Simulation summary

With rev-vdW-DF2//r²SCAN+rVV10, we obtain for the reaction MeSH → CH3S* + H* (by C-H scission; MeSH = methanethiol) on clean (110) facet of W (1.13 nm² cell) (remark: not checked against measurements) a reaction energy from the separated reactants to the adsorbed products of -1.99 eV.
Calculations on the reaction cyclo[C(CC)CHCHCCHCH]* → cyclo[C(CC)CCHCCHCH]* + H* on Ru(10-11) with harmonic transition-state theory on r²SCAN+rVV10//rev-vdW-DF2 (remark: the same calculation in rev-vdW-DF2 missed its lab check on barriers) yield a log10 of the forward rate constant in s⁻¹ at 200 °C of 5.9, a log10 of the forward rate constant in s⁻¹ at 300 °C of 7.2, a log10 of the forward rate constant in s⁻¹ at 400 °C of 8.2 and a log10 of the reverse rate coefficient in s⁻¹ per surface site at 300 °C, for unit coverages of the reacting species of 6.8.
Calculations on C in an interstitial site of the (103) symmetric tilt grain boundary about [010] in C11b WSi₂ (most stable site, one solute atom per 1.00 nm²) with DFT-r2SCAN yield a nearest Si neighbor distance of the C solute of 1.88 Å, a nearest W neighbor distance of the C solute of 2.20 Å, a Bader charge of the C solute of -2.63 e and a V_Vor(C solute) of 8.8 Å³.
Calculations on gaseous B(CO)⁺ (singlet, cation of: carbonylboron) with ωB97X-D3(BJ) yield a zero-point energy of 0.193 eV.
With rev-vdW-DF2//PBE0-D3(BJ), we obtain for the gas-phase reaction Ir(C2H4)2Cp → Ir(C2H4)2 + Cp (remark: not checked against measurements) a Δ_rH(298 K) of 343.7 kJ mol⁻¹.
With DFT-HSE06, we obtain for a Ge–vacancy defect pair (Ge_{Ga}–Vac_{Ga}) in hexagonal gallium nitride (in its lowest form at each charge) (remark: not checked against measurements) a change in defect formation energy at -1.5% volumetric strain under hydrostatic deformation, charge state 0 of 21 meV, a change in defect formation energy at +1.5% volumetric strain under hydrostatic deformation, charge state 0 of -37 meV, a formation enthalpy change of the defect in charge state 0 with -2% equibiaxial strain in the (001) plane of 50 meV, a formation enthalpy change of the defect in charge state 0 with +2% equibiaxial strain in the (001) plane of -169 meV, a strain-induced shift in formation energy for the lowest-energy defect orientation, uniaxial stress along [100], -1% strain, q = 0 of -10 meV and a strain-induced shift in formation energy for the lowest-energy defect orientation, uniaxial stress along [100], +1% strain, q = 0 of -38 meV.
With r²SCAN+rVV10, we obtain for the reaction O-H* + Hf(NMe2)4 → O-Hf(NMe2)3* + HNMe2 (Hf(NMe2)4 = tetrakis(dimethylamido)hafnium) at a full inhibitor layer of bis(dimethylamino)dimethylsilane (bound by SiMe2(NMe2)2 + H* → SiC4H12N* + C2H7N; 1.8 per nm²) on amorphous Al₂O₃ with 7.2 OH/nm² (1.11 nm² cell) (remark: one patch of a glass that a learned potential made; the slab has a lower form) a Bader charge of the reacting O atom at the transition state of -1.50 e, a Bader charge of the reacting H atom at the transition state of 0.57 e, a Bader charge of the reacting Hf atom at the transition state of 2.47 e and a Bader charge of the reacting N atom at the transition state of -1.27 e.
With ωB97M-V/SMD//B3LYP-D4, we obtain for the attack of aqueous HF₂⁻ on the SiGe cluster model Si(GeH₃)(SiH₃)(OH)-SiH₃ with cleavage of the Si–Si bond (3 further explicit waters, etchant at 1 mol/L, associative path) (remark: this method missed its lab check) a G(reactant complex) − G(separated reactants) at 25 °C of 20.0 kJ mol⁻¹, a G_rel of the 1st TS (Si–F formation with 2-fold H transfer, 25 °C, separated reactants as reference) of 51.7 kJ mol⁻¹, a G_rel of the 1st intermediate (adduct, T = 25 °C, referenced to separated reactants) of 37.2 kJ mol⁻¹, a Gibbs free energy of the second intermediate (bond cleaved, new group on the central atom) relative to the separated reactants at 25 °C of 60.6 kJ mol⁻¹, a Gibbs free energy of TS3 (2 H transfers) relative to the separated reactants at 25 °C of 68.1 kJ mol⁻¹ and a G(product complex) − G(separated reactants) at 25 °C of -96.8 kJ mol⁻¹.